PET-OMat-S (machine-learned potential) predicts that trigonal Al4As3Ga4P5 (space group P3m1) has a C44 of 36.84 GPa, a VRH Poisson's ratio of 0.248, an empirical-model Hv of 6.588 GPa, a vL (polycrystal) of 5.982 km/s, a polycrystalline transverse sound velocity of 3.465 km/s and an elastic Debye temperature θD of 409.3 K. r²SCAN gives tetragonal Lu2MoW (space group P4mm) (on the lattice of Sc2WMo) an electronic density of states near the Fermi level (within about 0.2 eV) of 0.678 states/eV per atom and an avg. Fermi velocity vF of 3.956 10⁵ m/s. rVV10 predicts that monoclinic C10H2I2O2S2 (space group P2_1/c) (at 4.5 GPa) has a wavenumber of the lowest-lying optical phonon at the Brillouin zone centre (negative if imaginary) of 11.05 1/cm. HSE06 gives trigonal GaInSb2 (space group P3m1) a formation enthalpy of -0.2 eV per atom. r²SCAN predicts that Sc6Bi2P (space group P-62m) has an average volume per atom of 22 Å^3/atom. r²SCAN predicts that L10 FeNi (+3.38% shear strain between [100] and [001]) has an electronic density of states near the Fermi level (within about 0.2 eV) of 0.607 states/eV per atom, an avg. Fermi velocity vF of 5.222 10⁵ m/s, a spin polarization ratio near the Fermi energy of -56.19 %, a max. atomic spin moment ms of 2.928 Bohr magnetons, a total energy per atom referenced to zero strain of 4.508 meV atom⁻¹ and a tangential stress of 3.940 GPa. In the lab, unstrained Fe0.5Ni0.5 (alloy, Fm-3m) shows an ordered moment of 2.6 μB (for Fe, neutron diffraction and magnetometry). HSE06 gives BaAu2 (space group P6/mmm) (on the lattice of BaGe2) an electronic density of states near the Fermi level (within about 0.2 eV) of 0.426 states/eV per atom, a C11 of 120.6 GPa, a C12 of 135.8 GPa, a C13 of 37.21 GPa, a C33 of 58.23 GPa and a C44 of 12.10 GPa. PBEsol predicts that anatase O2Ti (-1% biaxial strain in the (001) plane) has an εs of 41. Experiment gives unstrained O2Ti (anatase, I41/amd) a static permittivity of 31 (average over directions). TM gives tetragonal FeIr2PdTi2Tl2 (space group P-4m2) a formation enthalpy of -0.2 eV per atom. PBEsol gives BaMn2N3 (space group Cmcm) a calculated electronic band gap of 0.0 eV. HSE06+D3(BJ) predicts that monoclinic Pt3Se8Ta (space group C2/m) (-0.8% uniaxial strain along [001]) has a calculated electronic band gap of 0.0 eV. r²SCAN+D3(BJ) predicts that monoclinic C3H5AuClN (space group P2_1/m) (at 2 GPa) has an effective mass of electrons of 1.89 mₑ. MACE-MPA-0 (machine-learned potential) predicts that tetragonal Ge4Ni3Y2Zn (space group P-4m2) (at 8 GPa) has an average volume per atom of 16 Å^3/atom. PET-OMat-S (machine-learned potential) gives monoclinic C4HfMoTi2 (space group C2/m) (on the lattice of Ti2VMoC4) a G_VRH of 213.1 GPa, a VRH-averaged elastic modulus E of 539.0 GPa, a VRH Poisson's ratio of 0.265, a vL (polycrystal) of 8.714 km/s, a polycrystalline transverse sound velocity of 4.929 km/s and an elastic Debye temperature θD of 760.2 K. SevenNet-l3i5 (machine-learned potential) gives trigonal Al2Co8MoNb (space group P3m1) an average volume per atom of 12 Å^3/atom. HSE06 predicts that PbTaNbO6 (space group P1) has an average volume per atom of 15 Å^3/atom. HSE06 gives monoclinic Al2Hg4Y3 (space group C2/m) an average volume per atom of 23 Å^3/atom. r²SCAN gives NaCd2InS4 (space group Fmm2) a median energy of optical transitions of 6.230 eV. CAM-B3LYP gives PbCdSe2 (space group P3m1) (at 6 GPa) a calculated direct band gap of 3.766 eV. MACE-MPA-0 (machine-learned potential) predicts that orthorhombic CuTa (space group Cmcm) (remark: doubtful: it relaxed to a cell whose proportions differ from the given one's by over 8%) has a G_VRH of 46.60 GPa, a VRH-averaged elastic modulus E of 126.9 GPa, a VRH Poisson's ratio of 0.362, a vL (polycrystal) of 4.004 km/s, a polycrystalline transverse sound velocity of 1.863 km/s and an elastic Debye temperature θD of 252.6 K. PBEsol gives cotunnite HfO2 (-1% uniaxial strain along [010]) a strong-absorption onset (α = 10 μm⁻¹) of 5.145 eV, an optical reflectivity at a wavelength of 589 nm of 18.04 %, a refractive index at a wavelength of 589 nm of 2.477, an optical extinction coefficient at a wavelength of 589 nm of 0.000, a refractive index at a wavelength of 193 nm of 3.312 and an optical extinction coefficient at a wavelength of 193 nm of 0.980. Experiment gives unstrained HfO2 (phase not stated) a refractive index of 1.95 (infrared). r²SCAN+D3(BJ) gives C6H10INO2 (space group P-1) (at 4 GPa) a directional harmonic mean hole mass ⟨1/mh*⟩⁻¹ of 2.432 mₑ. r²SCAN gives tetragonal Al5CoNi3Pt (space group I4mm) (-3% biaxial strain in the (001) plane) a lattice parameter along the a axis of 3.907 Å, a length of lattice vector c of 31.52 Å, a calculated density of 7.799 g cm⁻³, a nearest-neighbor distance averaged over all atoms of 2.459 Å, a shortest Al nearest-neighbour distance of 2.438 Å and a maximum distance from Al to its first-shell neighbors of 3.043 Å. r²SCAN gives orthorhombic BiS5SbSn2 (space group Cmc2_1) (remark: doubtful: the gap is so narrow that the bands may be inverted) a directional harmonic mean hole mass ⟨1/mh*⟩⁻¹ of 1.487 mₑ. HSE06 gives SrAgAsS4 (space group I-4) (on the lattice of BaAgAsS4) a nearest-neighbor distance averaged over all atoms of 2.355 Å and a mean Sr-site bond distance (CN = 4) of 3.005 Å. SevenNet-l3i5 (machine-learned potential) gives monoclinic Ag4Ni7 (space group C2/m) a G_VRH of 42.57 GPa, a VRH-averaged elastic modulus E of 116.4 GPa, a VRH Poisson's ratio of 0.367, a vL (polycrystal) of 4.650 km/s, a polycrystalline transverse sound velocity of 2.132 km/s and an elastic Debye temperature θD of 299.8 K. GW (G0W0 from PBEsol) gives orthorhombic Al2Ca2O5 (space group Immm) (on the lattice of Sr2Al2O5) a calculated direct band gap of 4.242 eV. HSE06 gives scheelite LuNbO4 (space group I41/a) a calculated direct band gap of 5.583 eV and a directional harmonic mean hole mass ⟨1/mh*⟩⁻¹ of 2.035 mₑ. HSE06 predicts that rhombohedral CIn2Ta2 (space group R-3m) has an electronic density of states near the Fermi level (within about 0.2 eV) of 0.288 states/eV per atom. PBEsol gives AlBNAs (space group P3m1) a formation enthalpy of -0.4 eV per atom. r²SCAN gives Cu5AuSn2 (space group Amm2) (-1.5% biaxial strain in the (001) plane) a lattice parameter along the a axis of 4.226 Å, a length of lattice vector b of 5.636 Å, a length of lattice vector c of 10.03 Å, a calculated density of 10.46 g cm⁻³, a nearest-neighbor distance averaged over all atoms of 2.629 Å and a shortest Sn nearest-neighbour distance of 2.705 Å. r²SCAN+rVV10 predicts that orthorhombic STeTi6 (space group Amm2) (Amm2 order with 67% unlike pairs) has an average volume per atom of 17 Å^3/atom.